Relaxed structures from a DFT study of an O vacancy near the interface of SiO2 on the polar faces of 4H-SiC (model 3)

They can include metastable forms and reference structures, such as a clean host or a free molecule. Learned potentials proposed many of the starting structures, and made any amorphous part.

A periodic cell (C91H8O61Si119), relaxed in r2SCAN:
279
Lattice="11.0972 0 0 -0.4268 11.089 0 -0.2774 0.1456 26.3739" pbc="T T T"
C 3.248 7.495 0.528
C 4.114 4.505 0.564
C 5.49 9.646 0.646
C 0.027 0.056 0.737
C 8.019 0.788 0.658
C 5.019 1.53 0.681
C 1.947 2.188 0.736
C 10.117 3.014 0.718
C 7.128 3.765 0.668
C 1.137 5.223 0.725
C 6.298 6.71 0.737
C 9.284 5.969 0.786
C 0.316 8.176 0.777
C 8.495 8.984 0.809
C 2.404 10.415 0.829
Si 3.706 2.76 1.209
Si 2.852 5.749 1.225
Si 9.759 1.264 1.263
Si 6.727 2.029 1.297
Si 0.713 3.5 1.322
Si 8.839 4.244 1.315
Si 5.838 4.984 1.283
Si 8.014 7.206 1.331
Si 4.989 7.942 1.262
Si 2.016 8.659 1.349
Si 4.178 10.888 1.264
Si -0.118 6.459 1.356
Si 10.215 9.449 1.395
Si 7.156 10.184 1.351
Si 1.614 0.548 1.608
C 3.713 2.766 3.144
C 2.874 5.735 3.15
C 9.719 1.277 3.19
C 6.717 2.023 3.187
C 0.737 3.501 3.216
C 8.845 4.238 3.208
C 5.848 4.982 3.177
C -0.107 6.461 3.24
C 8.004 7.218 3.218
C 4.994 7.942 3.171
C 2.029 8.667 3.242
C 7.152 10.164 3.226
C 4.16 10.891 3.183
C 10.165 9.427 3.272
C 1.605 0.546 3.398
Si 6.29 0.3 3.837
Si 8.429 2.51 3.828
Si 5.427 3.259 3.805
Si 2.45 4.006 3.81
Si 7.565 5.476 3.826
Si 4.572 6.218 3.812
Si 6.709 8.433 3.832
Si 3.732 9.17 3.844
Si 3.336 1.052 3.87
Si 0.301 1.795 3.896
Si 10.556 4.738 3.852
Si 1.602 6.946 3.856
Si 9.715 7.697 3.869
Si 0.758 9.887 3.932
Si 8.867 10.653 3.862
C 6.293 0.296 5.733
C 8.43 2.513 5.729
C 5.435 3.258 5.709
C 2.456 4.003 5.72
C 10.565 4.741 5.747
C 7.57 5.476 5.725
C 4.579 6.218 5.715
C 6.712 8.428 5.731
C 3.733 9.175 5.744
C 3.323 1.048 5.761
C 0.314 1.789 5.778
C 1.605 6.952 5.753
C 9.712 7.696 5.762
C 0.754 9.902 5.809
C 8.861 10.648 5.756
Si 6.716 2.024 6.345
Si 5.858 4.986 6.342
Si 1.605 0.555 6.399
Si 9.706 1.286 6.379
Si 3.735 2.776 6.362
Si 0.752 3.516 6.38
Si 8.857 4.245 6.352
Si 2.881 5.723 6.368
Si -0.101 6.466 6.383
Si 8 7.201 6.362
Si 5.006 7.937 6.363
Si 2.035 8.671 6.403
Si 10.137 9.416 6.407
Si 7.148 10.149 6.364
Si 4.165 10.895 6.376
C 6.716 2.02 8.229
C 3.729 2.774 8.248
C 8.867 4.25 8.237
C 5.858 4.986 8.232
C 8.009 7.203 8.249
C 1.601 0.555 8.296
C 9.712 1.281 8.257
C 0.758 3.515 8.272
C 2.879 5.725 8.263
C -0.094 6.476 8.277
C 5.005 7.934 8.256
C 2.031 8.676 8.296
C 10.141 9.42 8.3
C 7.152 10.141 8.254
C 4.157 10.893 8.261
Si 7.152 3.754 8.836
Si 10.985 0.059 8.931
Si 8.004 0.783 8.862
Si 4.999 1.538 8.872
Si 2.036 2.284 8.92
Si 10.143 3.005 8.876
Si 4.148 4.49 8.889
Si 1.177 5.241 8.915
Si 9.296 5.981 8.884
Si 6.303 6.713 8.868
Si 3.302 7.439 8.923
Si 0.326 8.196 8.947
Si 8.438 8.916 8.919
Si 5.44 9.658 8.884
Si 2.454 10.403 8.919
C 7.999 0.771 10.737
C 7.16 3.756 10.702
C 6.314 6.716 10.748
C 10.98 0.067 10.844
C 4.991 1.537 10.758
C 2.04 2.291 10.832
C 10.146 2.995 10.759
C 4.141 4.491 10.787
C 1.173 5.245 10.82
C 9.317 5.986 10.774
C 3.295 7.435 10.837
C 8.45 8.907 10.835
C 5.438 9.652 10.771
C 2.451 10.408 10.818
C 0.333 8.211 10.871
Si 6.719 2.023 11.289
Si 8.879 4.249 11.32
Si 5.872 4.986 11.311
Si 1.602 0.562 11.447
Si 9.664 1.295 11.432
Si 0.736 3.519 11.422
Si 8.02 7.161 11.441
Si 5.02 7.921 11.396
Si 7.15 10.14 11.392
Si 4.168 10.894 11.399
Si 3.757 2.779 11.475
Si 2.869 5.706 11.486
Si -0.086 6.482 11.48
Si 2.046 8.699 11.503
Si 10.144 9.439 11.517
C 6.715 2.003 13.101
C 8.908 4.262 13.145
C 5.857 4.989 13.126
C 1.602 0.595 13.333
C 0.708 3.527 13.306
C 5.027 7.888 13.272
C 7.137 10.116 13.269
C 4.191 10.89 13.286
C 9.612 1.305 13.361
C -0.057 6.497 13.411
C 8.026 7.116 13.37
C 2.079 8.73 13.446
C 3.79 2.782 13.464
C 2.866 5.685 13.455
C 10.149 9.465 13.478
Si 6.324 0.341 13.785
Si 3.356 1.022 13.939
Si 0.236 1.804 13.856
Si 8.283 2.66 13.869
Si 5.647 3.305 13.899
Si 10.513 4.77 13.911
Si 7.535 5.271 13.89
Si 4.638 6.144 13.869
Si 6.739 8.358 13.853
Si 9.712 7.692 14.028
Si 3.855 9.169 13.976
Si 8.777 10.665 14.004
Si 2.39 3.92 14.054
Si 1.661 7.01 14.079
Si 0.795 9.999 14.073
C 7.163 3.734 15.118
O 6.456 0.563 15.404
O 0.086 1.884 15.471
O 10.206 4.843 15.548
O 4.884 5.942 15.477
H 9.692 7.67 15.511
O 6.703 8.254 15.48
O 3.406 0.811 15.563
O 4.228 9.152 15.609
O 8.461 10.671 15.64
O 2.059 3.639 15.688
O 1.827 7.227 15.723
O 0.968 10.247 15.721
H 7.17 3.727 16.203
Si 1.02 2.656 16.536
Si 5.547 8.743 16.505
Si 7.117 11.096 16.465
Si 2.361 0.15 16.613
Si 10.538 4.907 17.13
Si 4.737 6.029 17.073
Si 1.921 6.751 17.28
O 6.299 9.947 17.292
O 1.7 1.448 17.353
O 7.939 1.175 17.491
O 0.032 3.453 17.536
O 3.205 5.806 17.479
O 0.609 5.911 17.506
O 5.202 7.527 17.516
O 5.562 4.859 17.795
O 2.621 10.461 17.836
O 9.386 5.514 18.103
O 1.957 7.753 18.562
Si 7.624 1.65 18.981
O 7.077 3.167 19.003
Si 5.771 4.094 19.201
Si 2.652 10.472 19.454
O 4.514 3.16 19.617
Si 9.739 6.191 19.565
O 6.544 0.672 19.71
O -0.369 7.492 19.728
O 9.006 1.608 19.825
O 3.993 9.622 19.817
O 3.121 0.902 20.044
Si 1.159 8.05 19.98
O 8.296 6.649 20.116
O 1.347 9.686 20.069
O 6.044 5.212 20.335
O 10.461 4.99 20.401
O 5.994 7.863 20.526
Si 3.872 2.167 20.74
Si 6.851 6.525 20.819
Si 4.839 8.899 20.993
Si 6.272 0.569 21.32
Si 9.033 1.658 21.434
O 5.032 1.536 21.685
O 2.924 3.059 21.691
O 5.569 10.129 21.777
O 9.329 3.15 21.945
Si 10.35 4.392 21.895
O 3.803 8.055 21.895
O 10.135 0.638 22.013
O 7.598 1.169 22.021
O 2.561 5.699 21.963
Si 2.36 7.319 22.1
O 7.129 6.326 22.407
O 0.663 3.968 22.53
Si 2.259 4.228 22.583
O 9.701 5.563 22.786
O 8.727 9.626 23.256
Si 8.303 5.97 23.45
Si 9.495 11.041 23.453
O 1.995 7.654 23.713
O 2.757 4.196 24.136
O -0.133 10.995 24.117
O 8.679 7.269 24.316
Si 8.048 8.726 24.419
O 9.028 0.836 24.463
O 7.86 4.862 24.513
O 6.442 8.595 24.514
O 5.328 4.218 24.58
O 3.951 9.129 24.616
O 5.968 11.087 24.641
O 7.099 2.416 24.657
O 4.034 6.431 24.689
Si 3.123 7.76 24.945
Si 3.932 4.851 25.064
Si 7.584 0.987 25.178
Si 6.78 3.881 25.19
Si 5.373 9.666 25.162
Si 0.814 0.392 25.557
O 1.351 1.968 25.689
O 8.526 9.437 25.783
O 1.741 10.551 25.777
H 4.756 1.655 25.956
H 9.871 3.184 25.993
H 0.794 5.36 26
H 6.045 6.851 26.015
H 9.044 6.126 26.073
H 0.032 8.332 26.053

A periodic cell (C91H8O61Si119, charge +1, net moment 1 μB), relaxed in r2SCAN:
279
Lattice="11.0972 0 0 -0.4268 11.089 0 -0.2774 0.1456 26.3739" pbc="T T T"
C 3.243 7.508 0.522
C 4.109 4.516 0.557
C 5.484 9.655 0.64
C 0.018 0.061 0.731
C 8.011 0.796 0.652
C 5.013 1.54 0.672
C 1.945 2.186 0.719
C 10.112 3.019 0.712
C 7.123 3.773 0.661
C 1.134 5.227 0.717
C 6.291 6.719 0.73
C 9.278 5.976 0.78
C 0.309 8.184 0.767
C 8.487 8.99 0.799
C 2.4 10.432 0.814
Si 3.704 2.775 1.202
Si 2.847 5.761 1.22
Si 9.744 1.272 1.259
Si 6.722 2.039 1.289
Si 0.701 3.511 1.321
Si 8.829 4.253 1.309
Si 5.833 4.993 1.276
Si 8.005 7.214 1.325
Si 4.982 7.952 1.256
Si 2.005 8.665 1.345
Si 7.148 10.193 1.345
Si 4.177 10.899 1.26
Si -0.127 6.466 1.35
Si 10.202 9.454 1.39
Si 1.593 0.553 1.609
C 3.706 2.774 3.137
C 2.869 5.744 3.144
C 9.713 1.284 3.185
C 6.711 2.031 3.181
C 0.733 3.506 3.21
C 8.84 4.245 3.202
C 5.842 4.99 3.171
C -0.112 6.469 3.233
C 7.998 7.225 3.212
C 4.989 7.951 3.165
C 2.023 8.679 3.234
C 7.146 10.171 3.22
C 4.154 10.9 3.178
C 10.159 9.434 3.266
C 1.598 0.554 3.395
Si 6.284 0.308 3.833
Si 8.421 2.519 3.825
Si 5.421 3.268 3.801
Si 2.445 4.016 3.807
Si 10.547 4.748 3.848
Si 7.558 5.485 3.822
Si 4.566 6.227 3.808
Si 6.702 8.441 3.829
Si 3.727 9.179 3.84
Si 3.33 1.061 3.866
Si 0.292 1.804 3.896
Si 1.596 6.954 3.851
Si 9.706 7.705 3.865
Si 0.749 9.895 3.932
Si 8.858 10.661 3.859
C 6.288 0.303 5.727
C 8.424 2.52 5.724
C 5.429 3.265 5.703
C 2.45 4.011 5.715
C 10.561 4.748 5.742
C 7.564 5.484 5.72
C 4.573 6.226 5.71
C 1.6 6.961 5.747
C 6.707 8.435 5.726
C 3.727 9.182 5.739
C 3.317 1.056 5.755
C 0.308 1.797 5.775
C 9.707 7.703 5.757
C 0.748 9.91 5.805
C 8.855 10.655 5.752
Si 6.711 2.03 6.341
Si 5.853 4.992 6.339
Si 1.601 0.562 6.398
Si 9.701 1.292 6.378
Si 3.73 2.783 6.36
Si 0.748 3.523 6.378
Si 8.852 4.252 6.35
Si 2.877 5.73 6.365
Si -0.105 6.474 6.381
Si 7.995 7.208 6.36
Si 5.001 7.944 6.361
Si 2.031 8.678 6.402
Si 10.132 9.423 6.406
Si 7.143 10.156 6.362
Si 4.159 10.902 6.373
C 6.71 2.028 8.225
C 3.723 2.782 8.243
C 8.862 4.258 8.232
C 5.851 4.994 8.228
C 8.003 7.211 8.245
C 1.595 0.564 8.292
C 9.706 1.289 8.253
C 0.752 3.523 8.269
C 2.872 5.734 8.259
C -0.099 6.484 8.273
C 4.999 7.942 8.252
C 2.025 8.684 8.292
C 10.135 9.428 8.297
C 7.146 10.148 8.251
C 4.151 10.9 8.257
Si 7.147 3.761 8.834
Si 10.981 0.066 8.932
Si 7.999 0.789 8.862
Si 4.994 1.544 8.871
Si 2.032 2.291 8.921
Si 10.138 3.012 8.877
Si 4.143 4.497 8.888
Si 1.172 5.248 8.916
Si 9.292 5.988 8.884
Si 6.299 6.72 8.867
Si 3.298 7.446 8.923
Si 0.322 8.203 8.948
Si 8.433 8.923 8.92
Si 5.434 9.665 8.883
Si 2.449 10.41 8.919
C 7.993 0.779 10.734
C 7.154 3.764 10.697
C 6.308 6.725 10.745
C 10.973 0.075 10.841
C 4.984 1.545 10.755
C 2.034 2.299 10.829
C 10.14 3.003 10.756
C 4.134 4.499 10.783
C 1.167 5.253 10.817
C 9.312 5.994 10.771
C 3.288 7.444 10.834
C 8.444 8.915 10.832
C 5.432 9.66 10.768
C 2.445 10.417 10.815
C 0.327 8.22 10.869
Si 6.711 2.033 11.29
Si 8.871 4.259 11.321
Si 5.864 4.996 11.311
Si 9.656 1.304 11.436
Si 0.728 3.529 11.425
Si 8.012 7.17 11.444
Si 5.012 7.931 11.398
Si 7.142 10.149 11.394
Si 4.161 10.903 11.401
Si 1.595 0.572 11.45
Si 3.75 2.789 11.478
Si 2.862 5.716 11.489
Si -0.093 6.491 11.484
Si 2.039 8.709 11.505
Si 10.137 9.448 11.521
C 6.71 2.01 13.099
C 8.903 4.268 13.143
C 5.852 4.997 13.124
C 1.596 0.604 13.332
C 0.702 3.536 13.304
C 5.021 7.895 13.27
C 7.132 10.122 13.267
C 4.185 10.898 13.284
C 9.606 1.312 13.36
C -0.061 6.505 13.411
C 8.021 7.122 13.369
C 2.074 8.74 13.441
C 3.786 2.789 13.46
C 2.861 5.693 13.451
C 10.144 9.473 13.476
Si 6.318 0.348 13.788
Si 3.35 1.031 13.941
Si 0.23 1.814 13.861
Si 8.275 2.669 13.873
Si 5.641 3.314 13.9
Si 10.505 4.778 13.916
Si 7.528 5.279 13.893
Si 4.632 6.152 13.872
Si 6.731 8.365 13.856
Si 9.706 7.7 14.032
Si 3.849 9.178 13.978
Si 8.77 10.672 14.007
Si 2.384 3.929 14.055
Si 1.658 7.021 14.081
Si 0.789 10.008 14.076
C 7.155 3.743 15.118
O 6.454 0.572 15.403
O 0.078 1.899 15.473
O 10.188 4.846 15.546
O 4.879 5.946 15.475
H 9.684 7.679 15.513
O 6.695 8.259 15.48
O 3.402 0.817 15.562
O 4.223 9.163 15.606
O 8.455 10.676 15.639
O 2.055 3.646 15.683
O 1.834 7.246 15.717
O 0.963 10.257 15.72
H 7.161 3.736 16.203
Si 1.017 2.668 16.539
Si 5.539 8.75 16.509
Si 7.112 11.103 16.47
Si 2.357 0.159 16.616
Si 10.527 4.919 17.13
Si 4.725 6.034 17.074
Si 1.915 6.763 17.276
O 6.292 9.954 17.291
O 1.696 1.458 17.351
O 7.938 1.183 17.489
O 0.036 3.473 17.537
O 3.191 5.807 17.469
O 0.588 5.943 17.478
O 5.186 7.534 17.514
O 5.553 4.866 17.793
O 2.617 10.468 17.836
O 9.377 5.519 18.105
O 1.955 7.759 18.561
Si 7.621 1.661 18.98
O 7.07 3.175 18.996
Si 5.764 4.101 19.2
Si 2.647 10.48 19.456
O 4.507 3.168 19.616
Si 9.732 6.199 19.565
O 6.546 0.678 19.708
O -0.373 7.497 19.725
O 9.003 1.625 19.823
O 3.988 9.629 19.817
O 3.115 0.909 20.045
Si 1.152 8.059 19.975
O 8.291 6.657 20.121
O 1.341 9.693 20.068
O 6.039 5.218 20.334
O 10.455 4.996 20.399
O 5.986 7.869 20.527
Si 3.87 2.173 20.739
Si 6.845 6.532 20.818
Si 4.834 8.908 20.993
Si 6.27 0.576 21.317
Si 9.029 1.671 21.43
O 5.032 1.543 21.683
O 2.923 3.064 21.695
O 5.567 10.136 21.778
Si 10.346 4.401 21.893
O 3.797 8.067 21.901
O 10.133 0.65 22.009
O 7.598 1.173 22.022
O 9.324 3.159 21.952
O 2.558 5.709 21.962
Si 2.354 7.328 22.09
O 7.123 6.333 22.408
O 0.658 3.976 22.531
Si 2.254 4.236 22.576
O 9.701 5.574 22.786
O 8.717 9.632 23.251
Si 8.301 5.978 23.444
Si 9.486 11.047 23.441
O 1.986 7.66 23.711
O 2.749 4.207 24.135
O -0.141 10.993 24.114
O 8.671 7.275 24.319
Si 8.04 8.731 24.411
O 9.03 0.838 24.466
O 7.863 4.87 24.513
O 6.433 8.602 24.513
O 5.325 4.228 24.576
O 3.939 9.145 24.616
O 5.961 11.098 24.637
O 7.097 2.425 24.653
O 4.036 6.444 24.69
Si 3.118 7.768 24.929
Si 3.928 4.862 25.051
Si 7.58 0.995 25.167
Si 6.779 3.891 25.178
Si 5.366 9.677 25.151
Si 0.795 0.396 25.548
O 1.357 1.972 25.692
O 8.52 9.443 25.778
O 1.746 10.587 25.778
H 4.752 1.665 25.947
H 9.865 3.192 25.987
H 0.791 5.362 25.992
H 6.038 6.862 26.008
H 0.024 8.338 26.043
H 9.036 6.134 26.066

A periodic cell (C91H8O61Si119, charge +2), relaxed in HSE06:
279
Lattice="11.0972 0 0 -0.4268 11.089 0 -0.2774 0.1456 26.3739" pbc="T T T"
C 4.12 4.548 0.588
C 8.032 0.818 0.68
C 5.03 1.55 0.704
C 1.962 2.198 0.748
C 10.131 3.033 0.732
C 7.133 3.792 0.682
C 3.287 7.516 0.685
C 5.518 9.672 0.709
C 0.039 0.069 0.76
C 1.154 5.243 0.755
C 9.298 5.991 0.796
C 6.309 6.738 0.766
C 0.342 8.191 0.819
C 8.515 9.003 0.822
C 2.412 10.424 0.85
Si 3.712 2.767 1.244
Si 9.774 1.286 1.29
Si 6.737 2.051 1.325
Si 0.727 3.512 1.345
Si 8.855 4.265 1.333
Si 5.86 5.011 1.318
Si 2.851 5.751 1.306
Si 4.187 10.911 1.305
Si -0.107 6.475 1.391
Si 8.037 7.229 1.362
Si 5.045 7.977 1.36
Si 10.23 9.464 1.43
Si 7.19 10.212 1.392
Si 2.009 8.698 1.451
Si 1.625 0.567 1.636
C 9.734 1.288 3.204
C 6.73 2.037 3.204
C 3.727 2.78 3.161
C 0.752 3.509 3.231
C 8.858 4.249 3.218
C 5.86 4.995 3.195
C 2.889 5.742 3.192
C 8.02 7.229 3.237
C 5.019 7.958 3.226
C 4.171 10.902 3.207
C -0.094 6.47 3.263
C 2.042 8.679 3.301
C 10.18 9.438 3.296
C 7.173 10.178 3.252
C 1.619 0.554 3.419
Si 8.444 2.52 3.844
Si 5.442 3.268 3.826
Si 2.46 4.008 3.84
Si 7.582 5.486 3.845
Si 4.59 6.226 3.849
Si 6.306 0.312 3.859
Si 3.348 1.062 3.894
Si 0.314 1.804 3.915
Si 10.568 4.744 3.869
Si 1.61 6.951 3.894
Si 9.73 7.707 3.893
Si 6.736 8.447 3.869
Si 3.75 9.186 3.887
Si 8.885 10.666 3.887
Si 0.766 9.902 3.969
C 6.307 0.298 5.744
C 8.443 2.514 5.735
C 5.448 3.26 5.718
C 2.469 4.002 5.733
C 7.584 5.479 5.733
C 4.594 6.22 5.733
C 6.73 8.433 5.75
C 3.336 1.05 5.773
C 0.326 1.79 5.787
C 10.579 4.741 5.755
C 1.618 6.952 5.772
C 9.726 7.699 5.774
C 3.748 9.178 5.767
C 0.766 9.906 5.829
C 8.875 10.652 5.77
Si 1.617 0.558 6.411
Si 9.719 1.287 6.388
Si 6.73 2.025 6.353
Si 3.749 2.776 6.372
Si 0.764 3.514 6.387
Si 8.87 4.243 6.357
Si 5.874 4.985 6.352
Si 2.895 5.721 6.38
Si -0.09 6.465 6.392
Si 8.015 7.202 6.372
Si 5.023 7.939 6.378
Si 2.047 8.672 6.417
Si 10.148 9.418 6.42
Si 7.164 10.153 6.378
Si 4.18 10.899 6.39
C 6.729 2.013 8.231
C 3.743 2.765 8.248
C 8.879 4.241 8.233
C 5.873 4.979 8.231
C 8.021 7.198 8.249
C 1.614 0.55 8.298
C 9.725 1.275 8.259
C 0.77 3.506 8.27
C 2.893 5.717 8.263
C -0.083 6.47 8.275
C 5.019 7.928 8.259
C 2.044 8.67 8.298
C 10.152 9.416 8.304
C 7.165 10.136 8.259
C 4.172 10.887 8.265
Si 7.164 3.746 8.832
Si 10.998 0.053 8.931
Si 8.017 0.776 8.861
Si 5.013 1.53 8.87
Si 2.05 2.276 8.917
Si 10.155 2.996 8.871
Si 4.165 4.479 8.88
Si 1.188 5.23 8.901
Si 9.304 5.971 8.87
Si 6.316 6.705 8.864
Si 3.316 7.432 8.915
Si 0.337 8.191 8.939
Si 8.451 8.909 8.919
Si 5.454 9.651 8.883
Si 2.467 10.397 8.913
C 8.012 0.756 10.732
C 10.157 2.979 10.748
C 7.168 3.741 10.694
C 9.319 5.967 10.747
C 6.325 6.702 10.74
C 5.003 1.52 10.752
C 2.056 2.275 10.824
C 4.159 4.471 10.766
C 1.182 5.225 10.793
C 3.307 7.42 10.819
C 8.465 8.892 10.83
C 5.452 9.636 10.767
C 2.465 10.396 10.804
C -0.531 11.143 10.841
C 0.344 8.199 10.853
Si 6.73 2.007 11.274
Si 8.887 4.232 11.295
Si 5.882 4.972 11.297
Si 1.618 0.545 11.433
Si 9.675 1.28 11.422
Si 0.748 3.501 11.396
Si 2.884 5.68 11.436
Si -0.089 6.461 11.421
Si 8.031 7.144 11.422
Si 5.031 7.903 11.378
Si 7.164 10.125 11.379
Si 4.181 10.876 11.383
Si 3.772 2.764 11.459
Si 2.059 8.687 11.469
Si 10.159 9.426 11.505
C 6.725 1.98 13.085
C 8.914 4.238 13.119
C 5.862 4.975 13.118
C 1.623 0.571 13.324
C 0.72 3.5 13.28
C -0.07 6.464 13.325
C 8.038 7.09 13.348
C 5.037 7.861 13.254
C 7.151 10.093 13.256
C 4.201 10.861 13.27
C 9.621 1.288 13.353
C 3.809 2.764 13.444
C 2.876 5.647 13.375
C 2.09 8.702 13.407
C 10.168 9.447 13.475
Si 6.335 0.315 13.758
Si 0.252 1.777 13.828
Si 8.29 2.64 13.844
Si 4.628 6.121 13.84
Si 6.752 8.332 13.821
Si 3.38 1.006 13.909
Si 5.661 3.286 13.876
Si 10.524 4.742 13.851
Si 7.546 5.251 13.862
Si 1.644 6.952 13.903
Si 3.865 9.136 13.947
Si 2.402 3.897 14.011
Si 9.726 7.664 13.982
Si 8.787 10.646 13.989
Si 0.822 9.973 14.056
C 7.174 3.719 15.091
O 6.453 0.531 15.378
O 0.131 1.839 15.446
O 6.719 8.218 15.449
O 3.461 0.82 15.541
O 10.252 4.824 15.5
O 4.763 5.915 15.473
O 1.714 7.039 15.54
H 9.731 7.614 15.468
O 4.225 9.094 15.592
O 8.468 10.656 15.631
O 2.071 3.641 15.664
O 1.052 10.214 15.725
H 7.178 3.708 16.176
Si 7.11 11.068 16.432
Si 1.054 2.627 16.494
Si 5.566 8.707 16.464
Si 2.433 0.156 16.581
Si 10.526 4.825 17.075
Si 4.684 6.042 17.063
Si 1.812 6.684 17.064
O 1.744 1.433 17.331
O 6.304 9.912 17.26
O 7.891 1.147 17.476
O 0.043 3.398 17.501
O 5.258 7.496 17.496
O 0.562 5.856 17.553
O 3.149 5.991 17.562
O 5.41 4.811 17.798
O 2.713 10.522 17.86
O 9.311 5.397 18.008
O 1.616 8.05 17.973
Si 7.553 1.61 18.955
O 6.971 3.117 18.993
Si 0.597 8.457 19.071
Si 5.662 4.038 19.184
Si 9.558 6.149 19.421
O 10.417 7.618 19.385
Si 2.59 10.49 19.457
O 4.411 3.101 19.628
O 6.481 0.629 19.702
O 8.941 1.56 19.791
O 1.083 9.755 19.816
O 8.136 6.599 19.992
O 3.69 9.451 20.03
O 3.025 0.853 20.15
O 5.929 5.15 20.333
O 10.437 5.18 20.371
O 5.841 7.795 20.543
Si 3.823 2.131 20.784
Si 6.734 6.467 20.788
Si 4.748 8.843 21.102
Si 6.246 0.556 21.313
Si 9.002 1.671 21.393
O 4.999 1.505 21.696
O 2.897 3.032 21.754
O 9.32 3.199 21.783
Si 10.313 4.457 21.824
O 5.514 10.111 21.752
O 10.11 0.696 22.032
O 7.569 1.181 21.993
O 2.601 5.696 22.196
O 3.859 7.986 22.165
O 7.093 6.293 22.358
O 0.63 4.022 22.457
Si 2.215 4.158 22.659
O 9.658 5.57 22.764
Si 3.028 6.971 23.05
O 8.716 9.685 23.285
Si 8.262 5.981 23.427
Si 9.48 11.103 23.482
O 1.959 7.741 24.035
O -0.145 11.045 24.14
O 2.719 4.134 24.213
O 8.635 7.296 24.255
Si 8.045 8.76 24.431
O 9.006 0.907 24.471
O 7.841 4.879 24.499
O 3.853 6.475 24.515
O 6.434 8.629 24.538
O 5.323 4.342 24.592
O 7.021 2.443 24.678
O 3.966 9.168 24.75
O 5.973 11.113 24.68
Si 3.895 4.819 25.116
Si 7.573 1.036 25.211
Si 6.769 3.919 25.214
Si 5.417 9.706 25.247
Si 3.048 7.954 25.272
Si 0.825 0.381 25.592
O 1.402 1.941 25.726
O 8.535 9.426 25.805
O 1.734 10.5 25.814
H 4.763 1.663 25.981
H 9.887 3.197 26.009
H 0.819 5.388 26.032
H 6.053 6.9 26.045
H 9.062 6.154 26.082
H 0.07 8.356 26.096
